DFT results

gas-phase reaction InMe2Br → InMeBr + Me; PBE0-D3(BJ) (remark: not checked against measurements); reaction enthalpy for bond cleavage at 298 K 250.1 kJ mol⁻¹; entropy change of the reaction at 298 K and 1 bar 155 J/(mol K)
bare Mo(100) following sulfur adsorption, 10.1 × 10¹⁴ cm⁻² S added, removal of one surface atom as Mo(g), 0.79 nm² supercell; r2SCAN+rVV10 (remark: not checked against measurements; an upper bound; r2SCAN+rVV10's magnetism here may be an artefact); E_removal (easiest site found, any ligands from the surface) 6.87 eV
α-quartz silica, C-for-Si substitution, charge +1, C1 symmetry, atom: the defect's C, with 3 O as neighbours; r2SCAN; largest wavenumber from the one-atom partial Hessian (rest of the lattice frozen) 1315 cm⁻¹; second-highest vibrational wavenumber from the single-atom partial Hessian (all other atoms frozen) 1275 cm⁻¹; ν̃_E (softest axis, all other atoms fixed) 648 cm⁻¹
RuH(PF2)2(PF3)2* → Ru(PF2)2(PF3)2* + H* on Ru(0001); rev-vdW-DF2; breaking Ru-H bond distance at the TS 2.26 angstrom; absolute value of the transition-state imaginary frequency, frozen slab 329 cm⁻¹; net Bader charge on the adsorbate in the activated complex -0.57 e; ZPE(TS) − ZPE(reactant state) -0.06 eV